Computed values

- Ni2CuZn(110) [Fm-3m, No. 225], 8.1 Å film: PBE mean distance to the nearest neighbour 2.460 Å, distance between the film's outermost nuclei 6.483 Å, shortest distance between two atoms 2.451 Å
- Cu3Al(100) [Pmmn, No. 59], 6.3 Å film: r²SCAN mean distance to the nearest neighbour 2.555 Å, distance between the film's outermost nuclei 4.348 Å, shortest distance between two atoms 2.534 Å